First-principles data

Task: estimate the r2SCAN+rVV10 result for an unsupported 8-cation-layer Hf$_{0.5}$Zr$_{0.5}$O$_{2}$ ($\bar{1}$01) slab cleaved from the monoclinic P21/c phase (Hf and Zr planes interleaved one by one, 2×1 periodic cell, both faces bare) (remark: not checked against measurements).
Answer: layer-averaged cation Bader charge (cation layer 1 from the surface, mean of top and bottom) 2.58 e, layer-averaged cation Bader charge (cation layer 2 from the surface, mean of top and bottom) 2.65 e, layer-averaged cation Bader charge (cation layer 3 from the surface, mean of top and bottom) 2.66 e and layer-averaged cation Bader charge (cation layer 4 from the surface, mean of top and bottom) 2.67 e

Q: What does r2SCAN+rVV10 give for a free-standing (001) film of 6 cation layers cut from monoclinic (P21/c) HfO2 (at -1.5% biaxial strain, bare) (remark: not checked against measurements)?
A: The layer-averaged cation Bader charge (cation layer 1 from the surface, mean of top and bottom) is 2.58 e, the layer-averaged cation Bader charge (cation layer 2 from the surface, mean of top and bottom) is 2.64 e and the layer-averaged cation Bader charge (cation layer 3 from the surface, mean of top and bottom) is 2.65 e.

Q: What does r2SCAN+rVV10 give for a polar o-phase (Pca21) ZrO$_{2}$ (101) film with 8 layers of metal ions and vacuum on both sides (polar axis c, with 1 × (O²⁻ added on the positive face and O²⁻ taken off on the negative face) per 37 Å² cell) (remark: not checked against measurements)?
A: The average cation Bader charge in cation layer 1 (counted from the positive polar surface) is 2.58 e, the average cation Bader charge in cation layer 2 (counted from the positive polar surface) is 2.65 e, the average cation Bader charge in cation layer 3 (counted from the positive polar surface) is 2.68 e, the average cation Bader charge in cation layer 4 (counted from the positive polar surface) is 2.68 e, the average cation Bader charge in cation layer 5 (counted from the positive polar surface) is 2.67 e and the average cation Bader charge in cation layer 6 (counted from the positive polar surface) is 2.67 e.

Task: estimate the r2SCAN+rVV10 result for free-standing TiO$_{2}$ in the rutile structure (P42/mnm, (101) slab, thickness = 5 cation layers) (pristine surface) (remark: not checked against measurements).
Answer: layer-averaged cation Bader charge (cation layer 1 from the surface, mean of top and bottom) 2.29 e, layer-averaged cation Bader charge (cation layer 2 from the surface, mean of top and bottom) 2.36 e and layer-averaged cation Bader charge (cation layer 3 from the surface, mean of top and bottom) 2.36 e